DFT results

Hf₂S₅ [#137] by r2SCAN+rVV10 => net magnetic moment 0.0 μB per atom
ScHf₇NiPd₉Sn₈ [#160] by r2SCAN => largest atomic moment 0.29 μB, magnetisation 0.02 T, size of the spin polarisation at Fermi level 22 %, lead of parallel spins over the best other order 6 meV per magnetic atom
BPTeSe₃ [#1] by r2SCAN+rVV10 => volume 24 Å³ per atom
CuZrO₃ [#14] by r2SCAN => density 6.00 g/cm³, energy above competing phases 52 meV/atom, cohesive energy 6.12 eV/atom
Zn₄Ge₅As₆Po [#216] by r2SCAN => net magnetic moment 0.0 μB per atom
Sn2RuSe6 [Pm] by r2SCAN+rVV10 => formation energy -0.4 eV per atom
Sc₂SnSe₅ [#13] by r2SCAN+rVV10 => formation energy -1.4 eV per atom
IrV₂O₇ [#15] by HSE06+D3 => formation energy -1.8 eV per atom
Mo2O5 [Cccm] by r2SCAN+U => largest altermagnetic splitting 1.03 eV, mean altermagnetic splitting 0.312 eV, lead of the best altermagnetic order over the best other 3.0 meV per magnetic atom
ScFeGeTe [#156] by r2SCAN => shear modulus 19 GPa, Young's modulus 51 GPa
Sr₃Nb₂As₄ [#26] by r2SCAN => density 5.16 g/cm³, energy above competing phases 91 meV/atom, cohesive energy 4.32 eV/atom, states at Fermi level 0.56 per eV per atom
Cu₂Fe₂WS₅ [#1] by r2SCAN+rVV10 => density 5.47 g/cm³, energy above competing phases 103 meV/atom, cohesive energy 4.69 eV/atom
CuNbO₂(CO₃) [#4] by r2SCAN+rVV10 => formation energy -1.8 eV per atom
ordered Mg₀.₆Cd₀.₄O [#194] by r2SCAN => net magnetic moment 0.0 μB per atom
Ag2Ir2O5 [P1] by r2SCAN => volume 12 Å³ per atom
Sr₂YBiSe₅ [#12], spin-restricted by r2SCAN => formation energy -1.8 eV per atom
W₃CrPt₈ [#69] by r2SCAN => bulk modulus 287 GPa
Co₄NiB [#63] by r2SCAN (remark: the magnetic order is undecided) => net magnetic moment 1.3 μB per atom
ScIn₃S₆ [#6] by r2SCAN+rVV10 => volume 24 Å³ per atom
NdPd₂Sb [#62], spin-restricted by r2SCAN+rVV10 => volume 21 Å³ per atom
HfInBiSe [#3] by r2SCAN+rVV10 => volume 29 Å³ per atom
Mg4In5Ga3 [P-43m] by r2SCAN => volume 24 Å³ per atom
Sn₃S₅ [#12] by r2SCAN+rVV10 => density 4.41 g/cm³, energy above competing phases 19 meV/atom, cohesive energy 3.73 eV/atom
GeBN₂Cl [#143] by r2SCAN+rVV10 => net magnetic moment 0.0 μB per atom
CaYTiNbO₆ [#9], double counting: fixed, bands: pbesol, kelvin: 600 by PBEsol+DMFT at 600 K with a fixed double counting, paramagnetic => paramagnet's gap by DMFT 0.0 eV, mass enhancement by DMFT 1.94, electronic heat capacity coefficient γ by DMFT, per formula unit 31.0 mJ/(mol K²), paramagnet's largest lasting local moment along one axis by DMFT 0.61 μB, largest instantaneous local moment along one axis by DMFT 1.57 μB
BaNi [#63] by r2SCAN => formation energy 0.1 eV per atom
LiBeSc₅V₂N₈ [#10] by r2SCAN => largest atomic moment 1.43 μB, magnetisation 0.00 T, lead of parallel spins over the best other order -101 meV per magnetic atom
CsV₃Se₃ [#11] by r2SCAN+rVV10 => density 5.04 g/cm³, energy above competing phases 8 meV/atom, cohesive energy 4.42 eV/atom, states at Fermi level 0.24 per eV per atom
AgF₃ [#178] by r2SCAN => volume 14 Å³ per atom
Cs₃AuSn₄ [#115], (221) surface plane by r2SCAN (remark: perhaps lowered by a distortion) => surface energy 0.2 J/m²
BeV4O9 [P4/n] by r2SCAN+U => largest atomic moment 0.69 μB, magnetisation 0.00 T, lead of parallel spins over the best other order -34.1 meV per magnetic atom
YBi₂OsO₇ [#38] by r2SCAN => density 8.86 g/cm³, energy above competing phases 19 meV/atom, cohesive energy 5.18 eV/atom